Calculated properties

When ordered Cd0.5Zn0.5S (space group R3m, No. 160) is calculated with PBEsol, the lowest zone-center optical phonon frequency (negative if imaginary) is 35.02 cm⁻¹.

When I2Se2Zr (space group C2/m, No. 12) is calculated with PET-OMat-S+D3(BJ) (machine-learned potential), the lowest zone-center optical phonon frequency (negative if imaginary) is 46.38 cm⁻¹.

When CaZnSi2N4 (space group I-4) is calculated with PBEsol, the lowest zone-center optical phonon frequency (negative if imaginary) is 171.7 cm⁻¹, the ⟨ε∞⟩ is 5.385, the average κL at 300 K is 8.478 W/mK, the 300 K lattice thermal conductivity (LTC) transverse to the c axis is 8.880 W/mK, the c-axis κ_lat at 300 K is 7.674 W/mK and the lattice thermal conductivity (κxx + κyy + κzz)/3 at 300 K with one isotope per element is 8.597 W/mK.

We ran PBEsol on RuRh2Ag (space group P4/mmm) and found that its lowest zone-center optical phonon frequency (negative if imaginary) is 106.1 cm⁻¹, its phonon contribution to the basal-plane electrical resistivity at 300 K is 8.921 μΩ-cm, its c-axis resistivity due to electron-phonon scattering at 300 K is 12.46 μΩ-cm, its e-ph coupling constant is 0.461 and its conduction-electron mean free path at 300 K is 8.350 nm.

When C2LiSe2 (space group C2/m, No. 12) is calculated with HSE06, the lowest zone-center optical phonon frequency (negative if imaginary) is 28.44 cm⁻¹.

We ran SevenNet-l3i5 (machine-learned potential) on C4HfMo2Si (space group P3m1, No. 156) (remark: doubtful: it relaxed to a cell whose proportions differ from the given one's by over 8%) and found that its lowest zone-center optical phonon frequency (negative if imaginary) is 37.03 cm⁻¹.

We ran PET-MAD-S 1.6 (machine-learned potential) on Cu8NiPt (space group P4/m, No. 83) (+1.6% biaxial strain in the (001) plane) and found that its lowest zone-center optical phonon frequency (negative if imaginary) is 104.5 cm⁻¹.

We ran r2SCAN+D3(BJ) on PtSeTe (space group P-3m1, No. 164) and found that its lowest zone-center optical phonon frequency (negative if imaginary) is 36.58 cm⁻¹.